Calculated properties

With RPBE//rev-vdW-DF2, we obtain for CH3OH(ad) → CH2OH(ad) + H(ad) on EtCp/Ir(111) (EtCp precoverage 1.9 × 10¹⁴ cm⁻²) (supercell area of 1.61 nm²) (remark: the reactant is unbound in this method, so this means little) an E_a from the adsorbed reactant of 0.84 eV.
Calculations on thermal ALD of RhSi on Si-terminated MnP-type RhSi(011) (axes b < a < c) from RhCl3, then Si2H6 (doses: 10 Pa for 2 s then 100 Pa for 10 s, with 5 s purges) with a mean-field microkinetic model on rev-vdW-DF2 (worse than guessing on published processes) (remark: this model missed its lab check; growth from the precursor alone may be false; some by-products' volatility is assumed; saturation is unsure, as dense layers rebuild the surface; by-products leave only because the model's crowding weakens their binding; self-limited growth; growth may be false, as a reactant would probably just condense) yield a net Rh GPC at 100 °C of 3.0 atoms/nm² and a net Si GPC at 100 °C of 3.0 atoms/nm².
Calculations on a single Mg adatom at a triangular-microfacet step edge (B step) on the (111) face of Au with DFT (PBEsol) yield an adsorption energy difference between the foot of the step and the terrace (step minus terrace, negative if the step is favored) of -0.640 eV.
Calculations on an O atom (bonded to 2 Ga and 1 Zn; 2.77 Å from the defect) at an O vacancy holding two H (charge 0; as two H on metals; the missing O was bonded to 2 Ga and 1 Zn; nearest metals Ga at 2.0 Å, Zn at 2.0 Å, Ga at 2.3 Å, Ga at 3.2 Å and Ga at 3.2 Å) in amorphous Ga-Zn-O with Ga:Zn = 2:1 with r2SCAN meta-GGA (remark: not checked against measurements; a learned potential made the glass; with the core hole its sign may differ) yield an initial-state O 1s core-level binding energy shift relative to the O average in the defect-free film of 0.12 eV and an initial-state oxygen 1s core-electron binding energy minus that of the same atom without the defect of 0.15 eV.